Computed values

Task: estimate the r2SCAN on r2SCAN+rVV10 geometries result for a surface W atom (bonded to 10 W, and to S of the adsorbate; level with the adsorbate-free surface's top heavy atom; one of 2 alike) beside reacted HexSH (split into C6H13S (on W) and H (on W)) on pristine W(110) (surface concentration Γ = 0.88 nm⁻²) (remark: other products may be lower).
Answer: W Bader charge (ground state) 0.14 e, W Bader charge (core-hole state, incl. hole charge) -0.43 e and peak-to-peak variation of the initial-state tungsten 4f7/2 shift among like atoms 0.06 eV

Q: What does LAK on r2SCAN geometries give for Si3Ge (P-4m2) with Sb on 0.694% of the Si sites (2.5×10²⁰ cm⁻³) (ordered alloy, periodic array of neutral dopants, site beside 2 Si and 2 Ge, at the undoped r2SCAN lattice, site symmetry mm2, no spin-orbit coupling) (remark: not checked against measurements; another form is close in energy, and other methods may prefer it; the sampled k-points may miss some valleys)?
A: The E_F − E_CBM is 0.227 eV.

Q: What does harmonic transition-state theory on r2SCAN+rVV10//rev-vdW-DF2 give for AlI2(ads) → AlI(ads) + I(ads) on Al-terminated Al3Ta(110) (remark: the same calculation in rev-vdW-DF2 missed its lab check on barriers)?
A: The log10 of the forward rate constant in s⁻¹ at 200 °C is 7.3, the log10 of the forward rate constant in s⁻¹ at 300 °C is 8.3 and the log10 of the forward rate constant in s⁻¹ at 400 °C is 9.1.

Task: estimate the r2SCAN+rVV10 with HSE06 band edges + a hydrogenic model with r2SCAN's band mass result for Nb on W's site in 2H-WS2 (P63/mmc) (in the growth that favours it most, with chemical potentials relative to the elements of -3.17 eV for Nb and -2.24 eV for W) (remark: not checked against measurements).
Answer: formation energy at the VBM for charge state 0 0.10 eV

Task: estimate the LC-ωPBE-D3(BJ)/SMD//B3LYP-D4 result for aqueous Si–Si hydrolysis of the silicon model cluster Si(SiH3)F2–SiH3 (extra explicit H2O: 3, medium: pure water, mechanism: associative) (remark: this method missed its lab check).
Answer: Gibbs free energy of the reactant complex relative to the separated reactants at 25 °C 19.7 kJ/mol, Gibbs energy change at 25 °C on going from the separated reactants to transition state 1 (Si-O formation accompanied by 2 H transfers) 46.0 kJ/mol, relative free energy ΔG of the adduct IM1 at 25 °C (separated reactants taken as zero) 26.4 kJ/mol, ΔG_TS2 (Si-Si breaking, T = 25 °C, relative to the free reactants) 90.7 kJ/mol, G(INT2) − G(separated reactants) at 25 °C (bond broken, new group on the center) 77.2 kJ/mol and ΔG(separated reactants → product complex) at 25 °C -94.2 kJ/mol

Q: What does r²SCAN give for an O atom (of a hydroxyl; neighbours In at 2.14 Å (which has 5 O), In at 2.16 Å (5 O), Zn at 2.26 Å (5 O); H at 0.984 Å; 0.98 Å from the defect) at interstitial H (charge +1; as a hydroxyl; nearest metals In at 2.6 Å, Zn at 2.6 Å, Ga at 2.7 Å, In at 2.8 Å and Zn at 2.8 Å) in a-InGaZnO4 (low density, 5.24 g/cc) (remark: such values missed their lab check; a learned potential made the glass)?
A: The ¹⁷O QCC (C_Q) is -5.02 MHz and the quadrupolar asymmetry parameter η_Q is 0.78.

Q: What does HSE give for Ta on Al's site in wurtzite AlN (P63mc) (in its lowest form at each charge) (remark: not checked against measurements)?
A: The algebraically smallest eigenvalue of P_ij, the elastic dipole tensor, in the 0 charge state (positive if the crystal expands) is 3.7 eV, the second-largest principal component of the elastic dipole tensor for charge state 0 (positive if the defect expands the lattice) is 12.7 eV and the maximum eigenvalue of the elastic dipole tensor P_ij for q = 0 (positive = expansive) is 12.7 eV.

Q: What does r²SCAN give for an O atom (bonded to 3 Ga and 1 Zn; 3.55 Å from the defect) at interstitial H (charge +1; as a hydroxyl; nearest metals Ga at 2.3 Å, Zn at 2.4 Å, Ga at 2.8 Å, In at 3.1 Å and Zn at 3.2 Å) in amorphous multicomponent oxide with In, Ga and Zn cations in a mole ratio of 4:2:3 (remark: such values missed their lab check; a learned potential made the glass)?
A: The ¹⁷O QCC (C_Q) is -2.21 MHz and the quadrupolar asymmetry parameter η_Q is 0.78.